{"compound": "CrTi6C4Zr", "space_group": "P-6m2", "method": "PET-OMat-S (machine-learned potential)", "bulk modulus [GPa]": 153}
{"compound": "Pt3Ni3Sn2", "space_group": "P-4m2", "method": "PET-OMat-S (machine-learned potential)", "bulk modulus [GPa]": 178}
{"compound": "In2AlSb2As", "space_group": "P3m1", "method": "DFT-LDA", "bulk modulus [GPa]": 53}
{"compound": "rock-salt tin arsenide", "method": "GGA-PBE", "bulk modulus [GPa]": 63}
{"compound": "SnPbSSe", "space_group": "R3m", "method": "PET-OMAD-S (machine-learned potential)", "bulk modulus [GPa]": 52}
{"compound": "NbAg", "space_group": "P4/mmm", "method": "GGA-PBEsol", "bulk modulus [GPa]": 166}
{"compound": "MgSc2SiO6", "space_group": "P-6m2", "method": "MACE-MPA-0+D3(BJ) (machine-learned potential)", "bulk modulus [GPa]": 174}
{"compound": "SnSi3", "space_group": "Cmcm", "method": "GFN1-xTB (tight binding)", "bulk modulus [GPa]": 80}